| crystal | symmetry | method | remark | net spin moment [μ_B/atom] |
|---|---|---|---|---|
| LuHfTaO6 | Pmn21 | HSE06 hybrid DFT | - | 0.00 |
| B1 Fe2 O4 | Pnma, no. 62 | r2SCAN meta-GGA | - | 0.00 |
| Mg2TiNb8O16 | P2 | r2SCANh | - | 0.00 |
| ZrTi2Ga4 | I4/mmm | r2SCAN meta-GGA | - | 0.00 |
| BaCrSe3 | P63/mmc | DFT (PBE) | - | 0.00 |
| Ba2V3O9·H2O | Cm | r2SCAN+U | the magnetic order is undecided | 0.06 |
| Cs4CuO4 | P-421c | r2SCAN meta-GGA | the magnetic order is undecided | 0.33 |
| Al1 Cr1 Ti1 V1 | F-43m, no. 216 | r2SCAN+rVV10 | - | 0.00 |
| F11 K1 Pb5 | Amm2, no. 38 | r2SCAN meta-GGA | - | 0.00 |
| Rh2 Si2 Sr1 | I4/mmm, no. 139 | r2SCAN meta-GGA | - | 0.00 |
| Cl1 H1 O3 | P1, no. 1 | r2SCAN+D4 | - | 0.00 |
| Fe1 O4 Sb1 | Cmmm, no. 65 | r2SCAN meta-GGA | - | 0.00 |
| Rb2GaAlF6 | Fm-3m | r2SCAN meta-GGA | - | 0.00 |
| WSeS | R3m | r2SCAN+D4 | - | 0.00 |
| Pb4S3I2 | R-3m | vdW-DF-cx | - | 0.00 |
| chalcopyrite BeSiN2 | - | DFT (PBE) | - | 0.00 |
| Ca1 F6 Pt1 | R-3, no. 148 | r2SCAN meta-GGA | - | 0.00 |
| B1 K1 O2 | I-42d, no. 122 | DFT (PBE) | - | 0.00 |
| Cl1 Ge2 I1 N2 | Pc, no. 7 | rev-vdW-DF2 | - | 0.00 |
| Cr1 O8 Sb1 V2 | C2/m, no. 12 | r2SCAN+U | - | 0.42 |
| O12 Se4 | I-4, no. 82 | r2SCAN+D4 | - | 0.00 |
| As2 Ni3 Pb2 | R-3m, no. 166 | r2SCAN meta-GGA | - | 0.00 |
| CuFeI4 | I-4 | r2SCAN+rVV10 | - | 0.00 |
| Ir2 Pd1 Si1 | I4/mcm, no. 140 | DFT (PBE) | - | 0.00 |
| KScF4 | Amm2 | r2SCAN meta-GGA | - | 0.00 |
| Cr3 Li3 O10 V4 | C2/m, no. 12 | r2SCAN+U | - | 0.15 |
| Ca2Pt9B6 | R-3m | r2SCAN meta-GGA | - | 0.00 |
| Ni3AlO3N | Pm-3m | r2SCAN meta-GGA | - | 0.00 |
| F2 O1 Ru1 | Pm, no. 6 | r2SCAN+rVV10 | - | 0.00 |
| CrWCl6 | P-31m | r2SCAN+U+rVV10 | - | 0.75 |
| Bi1 F7 Sr1 | C2/c, no. 15 | r2SCAN meta-GGA | - | 0.00 |
| Hf2 Lu2 O7 | P1, no. 1 | HSE06 hybrid DFT | - | 0.00 |